Relaxed structures from a DFT study of the etch step (*Si)(*SiH)2Si• + BCl3(g) → (*Si)(*SiH)2SiCl + BCl2(g) (the dangling bond taking Cl from BCl3) on Si(110), with one H on each top Si atom

They can include metastable forms, forms that only their symmetry keeps from distorting, and reference structures, such as a clean host or a free molecule. Many lattices were held, and may come from another functional. Learned potentials proposed many of the starting structures, and made any amorphous part.

A slab (1 B, 3 Cl, 23 H and 60 Si atoms, net moment 1 μB), relaxed in r2SCAN+rVV10 with the first 24 atoms held:
87
Lattice="11.531 0 0 0 10.8715 0 0 0 25" pbc="T T F"
H 0 0.874 6
H 3.844 0.874 6
H 7.687 0.874 6
H 1.922 3.203 6
H 5.766 3.203 6
H 9.609 3.203 6
H 0 6.309 6
H 3.844 6.309 6
H 7.687 6.309 6
H 1.922 8.639 6
H 5.766 8.639 6
H 9.609 8.639 6
Si 0 0 7.214
Si 3.844 0 7.214
Si 7.687 0 7.214
Si 1.922 4.077 7.214
Si 5.766 4.077 7.214
Si 9.609 4.077 7.214
Si 0 5.436 7.214
Si 3.844 5.436 7.214
Si 7.687 5.436 7.214
Si 1.922 9.513 7.214
Si 5.766 9.513 7.214
Si 9.609 9.513 7.214
Si 0 1.362 9.125
Si 3.844 1.36 9.126
Si 7.686 1.36 9.126
Si 1.923 2.719 9.128
Si 5.765 2.718 9.122
Si 9.608 2.718 9.129
Si 0 6.795 9.127
Si 3.844 6.793 9.131
Si 7.687 6.794 9.126
Si 1.922 8.153 9.127
Si 5.765 8.153 9.128
Si 9.609 8.154 9.127
Si 0 0.006 11.044
Si 3.843 0 11.044
Si 7.687 0.001 11.046
Si 1.921 4.077 11.048
Si 5.765 4.074 11.04
Si 9.609 4.077 11.048
Si -0.001 5.437 11.045
Si 7.685 5.433 11.044
Si 1.92 9.515 11.042
Si 5.765 9.511 11.048
Si 9.611 9.518 11.041
Si 3.845 5.434 11.054
Si 3.842 1.358 12.963
Si 7.688 1.359 12.966
Si 11.529 1.36 12.966
Si 1.921 2.719 12.968
Si 5.765 2.712 12.962
Si 9.608 2.723 12.972
Si 3.84 6.795 12.973
Si 7.692 6.799 12.954
Si 11.529 6.799 12.961
Si 1.919 8.157 12.96
Si 5.765 8.15 12.968
Si 9.611 8.161 12.959
Si 5.765 4.116 14.82
Si 1.916 4.087 14.877
Si 9.613 4.09 14.886
Si 0 5.437 14.873
Si 3.841 5.423 14.891
Si 7.687 5.423 14.861
Si 1.919 9.521 14.871
Si 5.766 9.522 14.875
Si 9.606 9.519 14.874
Si 3.842 10.861 14.872
Si 7.687 10.865 14.875
Si 11.528 10.861 14.875
H 3.835 0.866 16.082
H 7.687 0.869 16.088
H 11.529 0.866 16.086
H 1.898 3.211 16.087
H 9.612 3.222 16.102
H 0.006 6.316 16.08
H 3.857 6.291 16.107
H 7.663 6.324 16.053
H 1.919 8.643 16.08
H 5.77 8.649 16.088
H 9.602 8.637 16.082
Cl 7.228 4.174 18.511
B 7.752 5.83 18.638
Cl 9.452 6.203 18.615
Cl 6.579 7.101 18.819

A slab (1 B, 3 Cl, 23 H and 60 Si atoms, net moment 1 μB), relaxed in r2SCAN+rVV10 with the first 24 atoms held:
87
Lattice="11.531 0 0 0 10.8715 0 0 0 25" pbc="T T F"
H 0 0.874 6
H 3.844 0.874 6
H 7.687 0.874 6
H 1.922 3.203 6
H 5.766 3.203 6
H 9.609 3.203 6
H 0 6.309 6
H 3.844 6.309 6
H 7.687 6.309 6
H 1.922 8.639 6
H 5.766 8.639 6
H 9.609 8.639 6
Si 0 0 7.214
Si 3.844 0 7.214
Si 7.687 0 7.214
Si 1.922 4.077 7.214
Si 5.766 4.077 7.214
Si 9.609 4.077 7.214
Si 0 5.436 7.214
Si 3.844 5.436 7.214
Si 7.687 5.436 7.214
Si 1.922 9.513 7.214
Si 5.766 9.513 7.214
Si 9.609 9.513 7.214
Si 0.001 1.362 9.125
Si 3.845 1.359 9.128
Si 7.687 1.359 9.129
Si 1.924 2.717 9.127
Si 5.766 2.717 9.127
Si 9.609 2.716 9.125
Si 0.001 6.795 9.127
Si 3.845 6.795 9.126
Si 7.687 6.797 9.122
Si 1.923 8.154 9.126
Si 5.766 8.155 9.128
Si 9.61 8.155 9.127
Si 0.002 0.006 11.043
Si 1.925 4.072 11.047
Si 5.766 4.074 11.047
Si 9.609 4.072 11.042
Si 0.001 5.427 11.04
Si 3.846 5.433 11.041
Si 7.688 5.432 11.033
Si 1.922 9.518 11.039
Si 5.767 9.518 11.045
Si 9.612 9.519 11.04
Si 3.846 0.005 11.051
Si 7.688 0.006 11.052
Si 3.844 6.806 12.945
Si 7.691 6.804 12.935
Si 1.914 8.148 12.946
Si 9.619 8.148 12.947
Si 0.002 1.357 12.968
Si 3.844 1.356 12.98
Si 7.691 1.356 12.983
Si 1.924 2.717 12.971
Si 5.768 2.718 12.976
Si 9.611 2.718 12.965
Si 0.001 6.781 12.956
Si 5.768 8.162 12.964
Si 5.771 4.153 14.846
Si 1.928 4.088 14.879
Si 9.613 4.085 14.874
Si 0.003 5.426 14.877
Si 3.829 5.459 14.864
Si 7.714 5.458 14.852
Si 1.918 9.499 14.859
Si 5.769 9.518 14.886
Si 9.616 9.496 14.863
Si 0.001 10.846 14.868
Si 3.833 10.842 14.88
Si 7.703 10.844 14.886
H 7.707 6.36 16.039
H 0.002 0.841 16.085
H 3.785 0.822 16.101
H 7.751 0.821 16.111
H 1.942 3.222 16.095
H 9.598 3.207 16.082
H 3.836 6.333 16.074
H 11.529 6.305 16.085
H 1.912 8.62 16.067
H 5.768 8.632 16.091
H 9.622 8.616 16.07
Cl 5.772 3.011 16.605
Cl 5.879 6.353 18.521
Cl 8.492 4.767 18.678
B 6.802 4.965 18.966

A slab (1 B, 3 Cl, 23 H and 60 Si atoms, net moment 1 μB), relaxed in r2SCAN+rVV10 with the first 24 atoms held:
87
Lattice="11.531 0 0 0 10.8715 0 0 0 25" pbc="T T F"
H 0 0.874 6
H 3.844 0.874 6
H 7.687 0.874 6
H 1.922 3.203 6
H 5.766 3.203 6
H 9.609 3.203 6
H 0 6.309 6
H 3.844 6.309 6
H 7.687 6.309 6
H 1.922 8.639 6
H 5.766 8.639 6
H 9.609 8.639 6
Si 0 0 7.214
Si 3.844 0 7.214
Si 7.687 0 7.214
Si 1.922 4.077 7.214
Si 5.766 4.077 7.214
Si 9.609 4.077 7.214
Si 0 5.436 7.214
Si 3.844 5.436 7.214
Si 7.687 5.436 7.214
Si 1.922 9.513 7.214
Si 5.766 9.513 7.214
Si 9.609 9.513 7.214
Si 0 1.361 9.126
Si 3.845 1.36 9.126
Si 7.687 1.36 9.126
Si 1.922 2.718 9.126
Si 5.766 2.717 9.124
Si 9.609 2.718 9.127
Si 0 6.796 9.126
Si 3.844 6.795 9.126
Si 7.686 6.795 9.126
Si 1.922 8.154 9.128
Si 5.765 8.154 9.128
Si 9.609 8.154 9.128
Si 0 0.002 11.043
Si 3.846 0.002 11.045
Si 7.685 0.002 11.045
Si 1.921 4.079 11.043
Si 5.765 4.076 11.042
Si 9.61 4.078 11.043
Si 0 5.438 11.044
Si 3.844 5.434 11.045
Si 7.687 5.434 11.044
Si 1.923 9.516 11.043
Si 5.765 9.512 11.047
Si 9.608 9.516 11.043
Si 0 1.36 12.961
Si 3.842 1.361 12.964
Si 7.689 1.361 12.964
Si 1.921 2.719 12.959
Si 5.766 2.716 12.968
Si 9.61 2.718 12.959
Si 0 6.8 12.961
Si 3.84 6.802 12.956
Si 7.691 6.802 12.956
Si 1.918 8.162 12.964
Si 5.766 8.155 12.969
Si 9.613 8.162 12.964
Si 5.765 4.147 14.808
Si 1.915 4.084 14.866
Si 9.615 4.084 14.867
Si -0.001 5.432 14.868
Si 3.829 5.434 14.872
Si 7.701 5.435 14.871
Si 1.921 9.528 14.875
Si 5.765 9.525 14.878
Si 9.61 9.528 14.875
Si 0 10.87 14.873
Si 3.844 10.867 14.874
Si 7.687 10.867 14.874
H 0.001 0.875 16.083
H 3.846 0.877 16.082
H 7.685 0.876 16.082
H 1.906 3.212 16.079
H 9.623 3.213 16.081
H -0.001 6.298 16.086
H 3.829 6.318 16.075
H 7.702 6.32 16.073
H 1.917 8.654 16.087
H 5.765 8.651 16.092
H 9.614 8.654 16.087
Cl 4.234 3.295 18.303
Cl 7.254 3.252 18.31
B 5.756 4.139 18.344
Cl 5.78 5.873 18.494

A slab (1 B, 3 Cl, 23 H and 60 Si atoms, net moment 1 μB), relaxed in r2SCAN+rVV10 with the first 24 atoms held:
87
Lattice="11.531 0 0 0 10.8715 0 0 0 25" pbc="T T F"
H 0 0.874 6
H 3.844 0.874 6
H 7.687 0.874 6
H 1.922 3.203 6
H 5.766 3.203 6
H 9.609 3.203 6
H 0 6.309 6
H 3.844 6.309 6
H 7.687 6.309 6
H 1.922 8.639 6
H 5.766 8.639 6
H 9.609 8.639 6
Si 0 0 7.214
Si 3.844 0 7.214
Si 7.687 0 7.214
Si 1.922 4.077 7.214
Si 5.766 4.077 7.214
Si 9.609 4.077 7.214
Si 0 5.436 7.214
Si 3.844 5.436 7.214
Si 7.687 5.436 7.214
Si 1.922 9.513 7.214
Si 5.766 9.513 7.214
Si 9.609 9.513 7.214
Si 0 1.359 9.128
Si 3.844 1.359 9.125
Si 7.687 1.358 9.125
Si 1.922 2.718 9.128
Si 5.766 2.715 9.122
Si 9.609 2.718 9.128
Si 0 6.795 9.126
Si 3.844 6.794 9.129
Si 7.687 6.794 9.129
Si 1.921 8.152 9.128
Si 5.765 8.152 9.129
Si 9.61 8.153 9.128
Si 1.921 4.078 11.046
Si 5.765 4.077 11.038
Si 9.609 4.078 11.046
Si 0 5.437 11.045
Si 3.844 5.436 11.05
Si 7.686 5.436 11.05
Si 1.922 9.511 11.046
Si 5.765 9.508 11.049
Si 9.609 9.51 11.046
Si 0 10.869 11.046
Si 3.844 10.868 11.039
Si 7.687 10.868 11.039
Si 0 1.357 12.964
Si 3.84 1.355 12.954
Si 7.691 1.355 12.953
Si 1.921 2.716 12.961
Si 5.765 2.705 12.953
Si 9.61 2.716 12.961
Si 0 6.796 12.964
Si 3.842 6.798 12.97
Si 7.688 6.798 12.97
Si 1.919 8.156 12.969
Si 5.765 8.158 12.978
Si 9.612 8.156 12.969
Si 5.765 4.115 14.802
Si 3.839 0 14.867
Si 7.691 0 14.867
Si 1.917 4.078 14.873
Si 9.614 4.078 14.873
Si 0 5.426 14.87
Si 3.84 5.418 14.881
Si 7.691 5.417 14.881
Si 1.92 9.526 14.877
Si 5.765 9.536 14.884
Si 9.61 9.526 14.877
Si -0.001 10.867 14.878
H -0.001 0.872 16.088
H 3.823 0.898 16.061
H 7.706 0.899 16.06
H 1.909 3.207 16.087
H 9.622 3.207 16.087
H 0 6.294 16.088
H 3.862 6.283 16.099
H 7.669 6.282 16.099
H 1.924 8.655 16.091
H 5.765 8.667 16.101
H 9.606 8.655 16.092
Cl 4.257 2.958 18.341
Cl 7.267 2.959 18.338
B 5.762 2.09 18.406
Cl 5.764 0.356 18.55

A slab (1 B, 3 Cl, 23 H and 60 Si atoms, net moment 1 μB), relaxed in r2SCAN+rVV10 with the first 24 atoms held:
87
Lattice="11.531 0 0 0 10.8715 0 0 0 25" pbc="T T F"
H 0 0.874 6
H 3.844 0.874 6
H 7.687 0.874 6
H 1.922 3.203 6
H 5.766 3.203 6
H 9.609 3.203 6
H 0 6.309 6
H 3.844 6.309 6
H 7.687 6.309 6
H 1.922 8.639 6
H 5.766 8.639 6
H 9.609 8.639 6
Si 0 0 7.214
Si 3.844 0 7.214
Si 7.687 0 7.214
Si 1.922 4.077 7.214
Si 5.766 4.077 7.214
Si 9.609 4.077 7.214
Si 0 5.436 7.214
Si 3.844 5.436 7.214
Si 7.687 5.436 7.214
Si 1.922 9.513 7.214
Si 5.766 9.513 7.214
Si 9.609 9.513 7.214
Si -0.001 1.362 9.125
Si 3.844 1.36 9.126
Si 7.688 1.36 9.126
Si 1.922 2.718 9.127
Si 5.766 2.716 9.122
Si 9.609 2.719 9.128
Si 0 6.795 9.127
Si 3.844 6.796 9.125
Si 7.687 6.795 9.128
Si 1.921 8.154 9.127
Si 5.766 8.154 9.128
Si 9.61 8.153 9.127
Si -0.001 0.005 11.044
Si 3.845 0.002 11.045
Si 7.688 0.002 11.044
Si 1.921 4.078 11.044
Si 5.766 4.076 11.038
Si 9.61 4.078 11.047
Si 0 5.437 11.045
Si 3.844 5.434 11.04
Si 7.687 5.435 11.047
Si 1.921 9.518 11.041
Si 5.766 9.514 11.046
Si 9.61 9.517 11.042
Si 3.839 6.802 12.948
Si 0 1.36 12.965
Si 3.842 1.36 12.964
Si 7.689 1.359 12.964
Si 1.921 2.72 12.963
Si 5.766 2.713 12.96
Si 9.61 2.72 12.967
Si 0 6.801 12.961
Si 7.691 6.8 12.962
Si 1.919 8.162 12.96
Si 5.766 8.153 12.965
Si 9.611 8.161 12.961
Si 5.768 4.128 14.81
Si 1.917 4.087 14.872
Si 9.614 4.089 14.876
Si 0.001 5.436 14.871
Si 3.839 5.427 14.855
Si 7.694 5.431 14.879
Si 1.923 9.522 14.874
Si 5.765 9.522 14.874
Si 9.61 9.525 14.873
Si 0.002 10.864 14.875
Si 3.844 10.865 14.873
Si 7.686 10.864 14.873
H 0.003 0.867 16.088
H 3.845 0.872 16.084
H 7.68 0.87 16.084
H 1.913 3.214 16.084
H 9.62 3.219 16.091
H 0.002 6.309 16.084
H 3.85 6.322 16.05
H 7.683 6.307 16.089
H 1.925 8.644 16.084
H 5.763 8.648 16.088
H 9.609 8.649 16.084
Cl 4.215 3.18 18.332
B 4.032 4.892 18.583
Cl 2.441 5.58 18.732
Cl 5.441 5.905 18.692
